Calculated properties

1. DyZr3N2 in C2/m: r²SCAN (remark: 4f levels left out) calculated band gap 0.00 eV
2. O7 Os1 Tl2 Y1 in #65: r²SCAN shear modulus 67 GPa, Young's modulus 177 GPa
3. K1 Mn1 Te2 in #119: r²SCAN volume 33.6 Å³ per atom
4. Co4 Ge1 Si1 in #55: GGA-PBEsol volume 10.7 Å³ per atom
5. Ge1 S1 in #166: r2SCAN+rVV10 shear modulus 23 GPa, Young's modulus 56 GPa
6. C1 Co1 Lu1 in #131, (001) face: GGA-PBEsol work function 2.38 eV
7. N7 Si1 V6 in #166: r²SCAN shear modulus 241 GPa, Young's modulus 584 GPa
8. CaMn5Al7 in Imm2: r²SCAN density 4.04 g/cm³, cohesive energy 3.59 eV/atom, states at Fermi level 0.561 per eV per atom